Computed values

Compound  Symmetry  Method  Bulk modulus [GPa]
AgTeSe  #160  r²SCAN+rVV10  54
V3Cr5  #123  DFT (r2SCAN)  116
SrZnO2  R-3m  DFT (r2SCAN)  65
ZrPd2  #139  DFT (r2SCAN)  162
BaSO3  #6  DFT (r2SCAN)  52
Bi2FeAlO6  #146  r²SCAN+U  120
NdIr4B4  #86  DFT (r2SCAN)  247
Ag4RhF7  #216  DFT (r2SCAN)  66